formula & symmetry & case & functional & result \\
\hline
Sr$_{2}$NiO$_{3}$Cl & - & slab cut parallel to the (100) plane, thickness ≈ 8 Å, Co substituted for the outermost Ni & DFT (LDA) & density of states within about 0.2 eV of the Fermi level 0.528 states/eV per atom; spin polarisation near the Fermi level -31.68 %; largest spin moment on one atom 2.560 μB \\
ScZrN$_{2}$ & P4/mmm, no. 123 & (110) facet, 9.0 Å thick layer & DFT (LDA) & density of states within about 0.2 eV of the Fermi level 0.193 states/eV per atom \\
Y$_{5}$HfN$_{6}$ & C2/m, no. 12 & (010) facet, 5.1 Å thick layer & DFT-PBEsol & density of states within about 0.2 eV of the Fermi level 0.253 states/eV per atom \\
CrFe$_{3}$Sb$_{4}$ & P$\bar{3}$m1, no. 164 & (10$\bar{1}$0) facet, 6.8 Å thick layer & TM & density of states within about 0.2 eV of the Fermi level 0.961 states/eV per atom; spin polarisation near the Fermi level -25.66 %; largest spin moment on one atom 3.059 μB \\